When the aqueous etch step in which water, assisted by H3PO4, cleaves the Si-Si bond of the Si cluster model SiH2(OH)-SiH3 (with 3 extra water molecules treated explicitly, 1 mol L⁻¹ etchant, direct pathway involving no adduct) is calculated with ωB97M-V/C-PCM//B3LYP-D4 (remark: this method missed its lab check), the free energy of activation ΔG_act (25 °C, max. rise from reactants or any prior minimum) is 118.5 kJ mol⁻¹ and the per-bond log10 TST rate (rate in s⁻¹) for 1 M etchant at T = 25 °C is -8.0.
When the Si(CH3)(OH)2-NHSiH3 + HF2⁻ + NH4⁺ reaction (aqueous, Si-N cleavage, SiCN cluster model) (3 more waters included explicitly, 1 mol dm⁻³ etchant with its components already associated, proceeds associatively, not by the lowest path found) is calculated with ωB97M-V/C-PCM//B3LYP-D4 (remark: this method missed its lab check; ωB97M-V's Si-N barriers are far below those from measured etch rates), the free energy of activation ΔG_act (25 °C, max. rise from reactants or any prior minimum) is 73.6 kJ mol⁻¹.
We ran PBE0-D3(BJ)/SMD//B3LYP-D4 on the aqueous cleavage of the Ge-O bond of Ge(OH)3-OSiH3 (a cluster model of SiGe's oxide) by OH⁻ (1 further explicit water, etchant at 1 mol/L, associative path) (remark: this method missed its lab check; with so few waters the barrier may be far off) and found that its free energy of activation ΔG_act (25 °C, max. rise from reactants or any prior minimum) is 32.4 kJ mol⁻¹ and its per-bond log10 TST rate (rate in s⁻¹) for 1 M etchant at T = 25 °C is 7.1.
We ran LC-ωPBE-D3(BJ)/SMD//B3LYP-D4 on the aqueous cleavage of the Si-Si bond of SiF3-Si(SiH3)(GeH3)2 (a cluster model of SiGe) by water (3 further explicit waters, in pure water, associative path) (remark: this method missed its lab check) and found that its free energy of activation ΔG_act (25 °C, max. rise from reactants or any prior minimum) is 91.8 kJ mol⁻¹ and its log₁₀(k_TST/s⁻¹) per bond (pure H₂O, 25 °C) is -3.3.
When the aqueous cleavage of the Si-O bond of Si(OH)3-OPO(OH)2 (a cluster model of phosphosilicate glass) by water (helped by NH3) (3 further explicit waters, etchant at 1 mol/L, an alternative to the lowest path found, associative path) is calculated with r²SCAN-D4/SMD//B3LYP-D4 (remark: this method missed its lab check), the free energy of activation ΔG_act (25 °C, max. rise from reactants or any prior minimum) is 51.2 kJ mol⁻¹.
When the aqueous cleavage of the Ge-Ge bond of Ge(OH)-Ge at a corner of a ten-atom cage cut from germanium and capped with H, as on a (111) face (a cluster model of germanium) by HF (1 M etchant, 3 more waters treated explicitly, associative channel) is calculated with r²SCAN-D4/SMD//B3LYP-D4 (remark: this method missed its lab check; rough, as its top isn't a saddle; ωB97M-V's barriers for Ge and SiGe are far above those from measured etch rates), the free energy of activation ΔG_act (25 °C, max. rise from reactants or any prior minimum) is 130.1 kJ mol⁻¹ and the per-bond log10 TST rate (rate in s⁻¹) for 1 M etchant at T = 25 °C is -10.0.
We ran ωB97M-V/SMD//B3LYP-D4 on the Si-O hydrolysis step in acidic wet etching of low-k OSG (modeled by the Si(CH3)F2-OSiH3 cluster) with aqueous H3O⁺ (1 M etchant, 3 more waters treated explicitly, associative channel) (remark: this method missed its lab check; probably too high, as the hydronium must stay beside the bond) and found that its free energy of activation ΔG_act (25 °C, max. rise from reactants or any prior minimum) is 97.3 kJ mol⁻¹, its per-bond log10 TST rate (rate in s⁻¹) for 1 M etchant at T = 25 °C is -4.3 and its log k_2 (Eyring, per bond, k_2 in M⁻¹ s⁻¹, 25 °C, infinite dilution) is -4.3.
We ran r²SCAN-D4/SMD//B3LYP-D4 on the aqueous cleavage of the Mo-O bond of MoO2(OH)-OMoO2OH (a cluster model of MoO3) by NH2OH (by its O) (3 further explicit waters, etchant at 1 mol/L, a path on which the metal first binds the new group) (remark: this method missed its lab check; the metal has fewer neighbors than in many solids, so may react far more easily than its film; the metal may hold too few waters; ωB97M-V's barriers on metals are below measured ones; forms with a further bridge, which can be much lower, were left out) and found that its free energy of activation ΔG_act (25 °C, max. rise from reactants or any prior minimum) is 36.1 kJ mol⁻¹ and its per-bond log10 TST rate (rate in s⁻¹) for 1 M etchant at T = 25 °C is 6.5.